formula, space group, case, theory, remark, result
the reaction SiH3OC(CH3)(CHC(CH3)(O))* → acac* + SiH3* on Si-terminated NiSi2(111), -, acac: acetylacetonate, rev-vdW-DF2, "not checked against measurements; a lower, chelated state may have been missed", energy of reaction with all species adsorbed separately -0.01 eV
oxygen interstitial defect in amorphous In-Ga-Zn oxide of metal composition In:Ga:Zn = 3:1:2, -, "site hosting a peroxide anion at net defect charge 0, cation–O distances 2.16 Å (Zn), 2.21 and 2.40 Å (both In) for one atom, 2.12 and 2.25 Å (both In) for the other", hybrid DFT (HSE06), "a learned potential made the glass; not checked against measurements, and a related check on crystals missed; a single hole may be bound too weakly; one site in one model; includes a lasting rearrangement of the glass", Ec − ε(0/-1) 0.49 eV; Ec − ε(-1/-2) 1.27 eV; ε(0/-1) − Ev 1.74 eV; ε(-1/-2) − Ev 0.96 eV
zincite (zinc(II) oxide), -, "Na_Zn–Vac_O complex, defect charge of -1", DFT (r2SCAN), "such values missed their lab check, which had only other elements", average change in zinc 2p binding energy from its perfect-crystal value for 3 atoms 2.3 Å from the defect center (initial-state approximation) 0.57 eV; average change in zinc 2p binding energy from its perfect-crystal value for 2 atoms 3.4 Å from the defect center (initial-state approximation) -0.46 eV; average change in zinc 2p binding energy from its perfect-crystal value for 2 atoms 4.1 Å from the defect center (initial-state approximation) -0.48 eV
the gas-phase dissociation RhCl(PF3)2 → RhCl(PF3) + PF3, -, -, PBE0-D3(BJ)//ωB97X-D3(BJ), not checked against measurements; a ground state's spin is unsure, bond dissociation energy D_0 1.99 eV
NdAlO3 with the ilmenite structure, -, at zero stress, r²SCAN+rVV10, not checked against measurements; the ilmenite-type cell's phonons weren't tested, energy difference ΔE relative to the perovskite structure 1526.6 meV per formula unit
monoclinic hafnium dioxide, P2_1/c, "Si_Hf–Y_Hf complex, charge -1, C1 symmetry, atom: the defect's Si, with 4 O as neighbours", DFT (r2SCAN), the structure may be metastable in r2SCAN, "largest wavenumber from the one-atom partial Hessian (rest of the lattice frozen) 674 cm-1; ν̃_E (intermediate-stiffness axis, all other atoms fixed) 627 cm-1; lowest vibrational wavenumber from the single-atom partial Hessian (all other atoms frozen) 513 cm-1"
gas-phase reaction RhI2 → RhI + I, -, -, PBE0-D3(BJ), a ground state's spin is unsure, "Rh-L bond length in the reactant (L = leaving ligand, bound through I) 2.517 angstrom; sum of Wiberg-Mayer bond orders to the leaving ligand 0.94; relaxed force constant of the breaking bond 172 N/m; Bader charge of the leaving ligand in the reactant -0.28 e; electronic bond dissociation energy without fragment relaxation 225 kJ/mol"
monoclinic zirconium oxide, -, "Al_Zr–Vac_O complex, most stable geometry for each charge state", DFT (r2SCAN), its two charges lie on unlike sites or axes; not checked against measurements, "ε(0/-1) − Ev 3.81 eV; d(ET − EV)/dp, 0/-1 level -8 meV/GPa; pressure coefficient of the energy separation from the (0/-1) level up to the CBM 8 meV/GPa"
amorphous Si3N4 with 4.3 F and 4.3 NH per nm², -, "etch step (*N)3SiF + CHF3(g) → (*N)2SiF2 + *N(CHF2) (CHF3 breaking the Si-N back bond), at the Si that starts bonded to F at 1.58, N at 1.73, N at 1.77 and N at 1.80 Å, whose 1.73 Å bond breaks, 1.16 nm² cell", r²SCAN+rVV10, "not checked against measurements; one patch of a glass that a learned potential made; one site of one small amorphous model; the surface is metastable, as it has a lower form", "adsorption energy of the pre-reaction complex (negative if exothermic) -0.34 eV; ΔE_rxn (separated reactants → product, best site found) -1.04 eV"
decomposition of surface-bound Al(CH3)2Cl to surface-bound Al(CH3)2 and chlorine adatom on Rh(211), -, -, harmonic transition-state theory on rev-vdW-DF2, this method missed its lab check on barriers; it probably has a faster way to split, "log10(kf/s⁻¹) at 200 °C 11.5; log10(kf/s⁻¹) at 300 °C 11.6; log10(kf/s⁻¹) at 400 °C 11.7; log10(k_rev/s⁻¹) at 300 °C, per site at unit coverages 7.7; log10 γ at 300 °C, γ = reaction probability per gas-surface collision 0.0"
gaseous SOCl, -, name: chlorooxosulfur, ωB97X-D3(BJ), -, zero-point vibrational energy 0.128 eV
the gas-phase silylation Ru(C2H5)Cp(CO)2 + SiHCl3 → Ru(SiCl3)Cp(CO)2 + C2H6, -, -, ωB97X-D3(BJ), -, "reaction entropy ΔSr (298 K, 1 bar) -26.7 J/(mol K); zero-point energy correction to the reaction enthalpy 4.5 kJ/mol"
an extra Zn atom in organosilicate glass (SiCOH) with one methyl group to each Si, -, "charge 0, mean over cells", PBEsol on r²SCAN geometries, not checked against measurements; the glass is a bond-switching model; a lower path may be missing, migration barrier over 10 Å from the lowest-energy site 1.17 eV
"breaking of the Ge-Si bond in a cluster model of SiGe, GeH2(SiH3)-SiH3, on reaction with HF in the aqueous phase", -, "3 additional explicit water molecules, 1 M etchant, direct pathway without adduct formation", ωB97M-V/SMD//B3LYP-D4, this method missed its lab check; ωB97M-V's barriers for Ge and SiGe are far above those from measured etch rates, contribution of the gas-phase electronic energy to Δ‡G at T = 25 °C 195.5 kJ/mol; implicit solvation term in ΔG‡ (25 °C) -52.6 kJ/mol; ΔZPE‡ at 25 °C -10.3 kJ/mol; thermal enthalpy component of the free energy barrier at 25 °C 5.6 kJ/mol; entropy term (-TΔS) of the free energy barrier at 25 °C 35.6 kJ/mol
gaseous TiF(NH3), -, name: amminefluorotitanium, B2GP-PLYP-D3(BJ)//ωB97X-D3(BJ), a ground state's spin is unsure, ΔE_elec (doublet − quartet) 0.03 eV
H2 interstitial in amorphous In-Zn oxide with a cation ratio of In:Zn = 2:1, -, void-adjacent site average, HSE06 + transition-state theory with r²SCAN prefactors, a learned potential made the glass; not checked against measurements; only 4 of 8 sites gave a value, "log10 of the lowest-barrier hop's rate per second (charge 0, from one H on metal and a hydroxyl to H2, at 100 °C) 4.6; log10 of the lowest-barrier hop's rate per second (charge 0, from one H on metal and a hydroxyl to H2, at 250 °C) 7.1; log10 of the lowest-barrier hop's rate per second (charge 0, from one H on metal and a hydroxyl to H2, at 400 °C) 8.4"
ScGe (scandium monogermanide), Cmcm, c < a < b setting, PBEsol + Boltzmann transport with electron-phonon scattering, the same calculation in r2SCAN missed its lab check on Hall coefficients for a constant mean free path; so anisotropic that a polycrystal's value can lie far from the mean, "ordinary RH at 295 K (H ∥ a, low-field limit, negative if electron-like) -0.466 ×10⁻¹⁰ m³/C; low-field ordinary Hall constant at 295 K for a field applied along the b direction (positive if hole-like) 3.87 ×10⁻¹⁰ m³/C; low-field ordinary Hall coefficient RH at 295 K for B ∥ c 11.9 ×10⁻¹⁰ m³/C; 295 K ordinary Hall coeff. (low field, avg. over directions, − for electrons, + for holes) 5.08 ×10⁻¹⁰ m³/C; μ_Hall (295 K, e-ph scattering only, from direction-averaged quantities) 26 cm2/V·s"
wurtzite aluminum nitride, P6_3mc, "point defect P_N, most stable geometry for each charge state", hybrid DFT (HSE06), not checked against measurements, "algebraically smallest eigenvalue of Pij, the elastic dipole tensor, in the +2 charge state with EF at the valence-band edge (positive if the crystal expands) 3.9 eV; intermediate principal component of the defect elastic dipole in charge state +2, Fermi energy at the valence-band maximum, positive for a defect that expands the host 17.7 eV; most positive principal value of the elastic dipole tensor for charge state +2, Fermi level pinned at the VBM (positive for an expansive defect) 31.9 eV"
"cation-anion co-doped m-ZrO2 (P21/c), Sc on 6.25% of cation sites, F on 3.12% of anion sites", -, "σ = 0, single SQS configuration, Zr30Sc2O62F2", hybrid DFT (HSE06), -, "one third of the trace of the static dielectric tensor at fixed strain 18.8; lowest principal low-frequency permittivity at constant strain, electronic plus ionic 16.1; intermediate principal clamped static permittivity ε^S 19.6; highest principal component of the static clamped-strain permittivity 20.8"
reaction RuCp2* → Ru(cyclo[CCHCHCHCH])(Cp)* + H* on Ru(0001) precovered with 5.0 O per nm², -, cell cross-section 1.59 nm^2, harmonic transition-state theory on RPBE//rev-vdW-DF2, "may be too fast, as any rise to the separated fragments isn't counted; the reactant is unbound in this method, so this means little", log10(kf/s⁻¹) at 200 °C 7.6; log10(kf/s⁻¹) at 300 °C 8.4; log10(kf/s⁻¹) at 400 °C 9.0
PtCd, P4/mmm, "(110) single crystal, in-plane transport perpendicular to [001], fully diffuse surface scattering (p = 0)", r²SCAN + a Boltzmann size-effect model, not checked against measurements; its bulk resistivity comes from a calculation that missed its lab check, 295 K resistivity of a 5 nm-thick film 11.5 μΩ·cm; 295 K resistivity of a 10 nm-thick film 8.27 μΩ·cm; 295 K resistivity of a 20 nm-thick film 6.39 μΩ·cm
SiClF on the Si/Ti-terminated C54 TiSi2(131) surface (a < b < c setting), -, -, rev-vdW-DF2, "some starts fell apart, so it may be short-lived", nearest-neighbour F_ads–Ti_surf distance 2.21 angstrom; nearest-neighbor distance from adsorbate Si to surface Si 2.33 angstrom; nearest-neighbour Si_ads–Ti_surf distance 2.74 angstrom; nearest-neighbour Cl_ads–Ti_surf distance 2.60 angstrom; r(F–Si) within the adsorbate 1.76 angstrom; r(Si–Cl) within the adsorbate 2.23 angstrom
amorphous InGaZnO4 of low density (5.53 g/cm³), -, "O atom (bonded to 2 Ga and 1 Zn; to 1 In, 2 Ga and 1 Zn without the defect; 2.96 Å from the defect) at interstitial H (charge -1; as a hydroxyl; nearest metals Zn at 2.4 Å, Zn at 2.5 Å, Zn at 2.6 Å, In at 3.3 Å and Ga at 3.4 Å)", LAK on r²SCAN geometries, "such values missed their lab check; a learned potential made the glass; it may ionize in a larger cell; metals trap two of the electrons, and in HSE06 such forms are almost never as stable as charge +1; includes a lasting rearrangement of the glass", ¹⁷O quadrupole coupling constant (C_Q) 5.36 MHz
gas-phase reaction MoOF3 → MoOF2 + F, -, -, a collision-limit estimate on ωB97M(2)//PBE0-D3(BJ), not checked against measurements, "upper-bound log10 k(p→∞) at 200 °C, with k in s⁻¹ -33.2; upper-bound log10 k(p→∞) at 300 °C, with k in s⁻¹ -24.5; upper-bound log10 k(p→∞) at 400 °C, with k in s⁻¹ -18.4"